With HSE06+D3(BJ), we obtain for an O vacancy with added NH near the interface of amorphous HfO2 on monolayer WSe2 (2.0 Å into the amorphous HfO2 from interface 1) (remark: one site in one model; the passivant doesn't stay bonded at the defect; this method missed its lab check) an isotropic H-1 hyperfine coupling of the atom with the most spin (charge state -1) of 993.9 MHz.